According to HSE06 ΔSCF on r²SCAN+rVV10 geometries, a C atom (bonded to 3 H and Al; one of 2 alike) of intact adsorbed AlMe2Cl on am-SiO$_{2}$ with a surface OH concentration of 4.1 per nm² (adsorbed at a surface density of 0.69 × 10¹⁴ per cm²) (remark: not checked against measurements; one small patch, and a learned potential made the glass; the surface is metastable, as it has a lower form) has a ΔBE(C 1s) vs. C bonded to 3 H and Al in AlMe2Cl(g) of -1.40 eV.